DFT results

When α-GeTe (R3m) (+0.5% biaxial strain in the (0001) plane) is calculated with PET-MAD-S 1.6 (machine-learned potential), the strain-induced change in total energy is 0.325 meV atom⁻¹ and the avg. in-plane stress (+ = tension) is 0.378 GPa.
We ran LDA (VWN) on WHfS3Se (P3m1) and found that its mean density of states in a window of roughly ±0.2 eV centred on EF is 0.256 states/eV per atom.